Computed values

At the PW6B95-D3(BJ)//ωB97X-D3(BJ) level, the reactant complex of the gas-phase reaction Ru(C2H5)Cp(CO)2 + SiF(OSiH3)3 → RuCpF(CO)2 + Si(OSiH3)3(CH2CH3) (singlet; second reactant: a molecular model of a fluoride; surface modeled: silica) (remark: not checked against measurements) shows a H_rel (298 K, separated reactants as zero) of -28.3 kJ/mol.

At the r2SCAN meta-GGA level, La on Si's site in a stack of amorphous SiO2 between Ru(0001) electrodes with 1.1 more O per nm² (4.5 Å from the electrode's outer plane at interface 1, in the amorphous SiO2, at a site bonded to 4 O, 10.5×10¹³ per cm²) (remark: one site in one model; the defect moves or rebonds away from this site; includes another atom's leaving its site) shows a charge state q(E_F = E_F,electrode) of -1 e, a number of electrons transferred from the defect to the electrode (Bader) of -0.58, a Bader partial charge of La of 2.19 e and a nearest-neighbour distance of the La atom (La–O) of 2.17 angstrom.

At the PBE0-D3(BJ) level, gaseous Cu(dmp)2 (dmp: 3-dimethylaminopropyl) shows a molecular dipole moment of 0.12 D, an energy of the highest occupied molecular orbital of -4.52 eV, a computed ΔE_HOMO-LUMO of 3.64 eV, a ZPE of 879.8 kJ/mol, a S⦵(298 K) of 529 J/(mol K) and a harmonic wavenumber of the strongest infrared band of 2991 1/cm.

At the r²SCAN with half a core hole level, an O atom (neighbours Zn at 1.90 Å (which has 4 O), Zn at 1.95 Å (4 O), Zn at 2.03 Å (4 O), Zn at 2.07 Å (4 O)) in amorphous In-Ga-Zn-O (In:Ga:Zn = 1:1:4) (quenched structure 2, no defects, broadening of 1 eV, energy axis shifted so the ZnO peak matches experiment) (remark: such values missed their lab check; a learned potential made the glass) shows a X-ray absorption onset E_onset at the O K edge (0.25 Mb criterion) of 531.96 eV, a centroid energy of the O K-edge absorption spectrum between 528 and 548 eV of 539.25 eV, an O K-edge XANES peak energy (peak 1 of 4) of 534.8 eV, an O K-edge NEXAFS peak energy (2nd peak out of 4) of 537.3 eV, a photon energy at the 3rd of 4 O K-edge absorption maxima of 540.4 eV and an O K-edge XAS peak position (4th of 4 peaks) of 545.1 eV.